Simulation summary

With r²SCAN, we obtain for Mn on Hf's site in monoclinic HfO2 [P21/c] (in its lowest form at each charge) (remark: the supercell may bias an open shell's anisotropy; not checked against measurements) a ∂E^f/∂ε$_{biax}$, (001) plane, tensile ε > 0, q = -2, E$_F$ = VBM of -104 meV/% and a ∂E$_{form}$/∂ε for [100] uniaxial loading with free lateral relaxation, tensile strain positive, charge -2, Fermi energy at the VBM of -100 meV/%.
With r²SCAN, we obtain for Bi on the Al site in corundum (Al₂O₃) (most stable geometry for each charge state) (remark: the supercell may bias an open shell's anisotropy; not checked against measurements) a ∂E^f/∂ε$_{biax}$, (001) plane, tensile ε > 0, q = +1, E$_F$ = VBM of -376 meV/% and a ∂E$_{form}$/∂ε for [100] uniaxial loading with free lateral relaxation, tensile strain positive, charge +1, Fermi energy at the VBM of -133 meV/%.